Simulation summary

We ran RPBE ΔSCF on r2SCAN+rVV10 geometries on a surface Ti atom (bonded to 5 N, and to Cl of the adsorbate; 0.1 Å below the adsorbate-free surface's top heavy atom; one of 3 alike) beside the adsorbed product of the step HfCl4 → HfCl3* + Cl* on bare TiN (100) substrate (coverage 0.86 per nm²) (remark: its lab check passed, but had no case like this; the program warned about the relaxation's electronic state; the product may have lower forms) and found that its XPS chemical shift of Ti 2p3/2 from the substrate component is -0.01 eV.